DFT results

## Bi2CeTl3Se6 in #12
r²SCAN+rVV10 results
mean Bader effective charge Q_B of Tl: 0.55 e
mean Bader effective charge Q_B of Ce: 1.79 e
mean Bader effective charge Q_B of Bi: 1.15 e
mean Bader effective charge Q_B of Se: -0.96 e

## RbNpS2O8 in #14
r²SCAN results
separation of the two highest valence bands in the VBM spin channel: 0.00 eV
absolute VBM↑–VBM↓ separation: 2.98 eV

## C2H7BaO8P in P21/c
r²SCAN+rVV10 results
energy above the hull (EAH): 95 meV per atom
crystal binding energy relative to isolated atoms: 4.67 eV atom⁻¹
crystal density: 2.81 g/cm3

## FeVNb2 in #123
r²SCAN results
mean Bader effective charge Q_B of Nb: 0.29 e
mean Bader effective charge Q_B of V: 0.20 e
mean Bader effective charge Q_B of Fe: -0.79 e

## UNaK2Te4 in #10
r²SCAN+rVV10 results
number of electrons in occupied 3p states per K atom: 6.0
occupied K 3p band center relative to the valence band maximum: -13.65 eV
number of electrons in occupied 6d states per U atom: 2.6
number of electrons in occupied 5f states per U atom: 2.9
occupied U 5f band center relative to the valence band maximum: -0.76 eV
number of electrons in occupied 5s states per Te atom: 1.7

## Sn3AlPd4La2 in #115
r²SCAN results
bare Drude plasma energy: 4.31 eV
smallest principal Drude plasma energy ħω_p: 3.45 eV
lowest bulk plasmon energy: 12.56 eV
plasmonic figure of merit −ε′/ε″ at 633 nm: 0.23
solar absorptance at zero transmittance: 41 %
daylight transmittance of a 10 nm film: 38 %

## C14H19ClO in #11
r²SCAN+rVV10 results
number of electrons in occupied 3p states per Cl atom: 5.2
occupied Cl 3p band center relative to the valence band maximum: -2.29 eV

## Ba6AsP3 in #146
r²SCAN+rVV10 shifted to the HSE06 gap results
computed absorption threshold measured from the band-gap energy: 0.27 eV
absorption threshold for vertical transitions at α = 10 μm⁻¹: 2.12 eV
α_direct at λ = 589 nm: 8.7 per μm
ideal solar cell efficiency for a 0.5 μm thick absorber with direct absorption only: 24.7 %

## Ga21Ni10Ho4 in #12
r²SCAN results
unscreened plasma frequency: 3.66 eV
r.m.s. Fermi speed: 5.26 ×10⁵ m/s
product of resistivity and mean free path: 20.5 ×10⁻¹⁶ Ω m²
ω_p,min: 1.78 eV
maximum plasma frequency: 5.56 eV
ρλ along the most favorable axis: 9.32 ×10⁻¹⁶ Ω m²

## SnGa2Sc6 in #71
r²SCAN results
magnitude of m_s(Sc) with SOC: 0.16 μB
total spin magnetic moment with spin-orbit coupling: 1.69 μB per formula unit

## Mo2Ta6Hf in #12
r²SCAN results
cell volume per atom: 17.9 Å³ per atom

## NaTl2MoF6 in Fm-3m
r²SCAN+U results
V_zz(Na): 0.00 ×10²¹ V/m²
V_zz(Tl): 0.00 ×10²¹ V/m²
V_zz(Mo): 0.00 ×10²¹ V/m²
V_zz(F): 6.19 ×10²¹ V/m²
F-site field-gradient asymmetry parameter: 0.00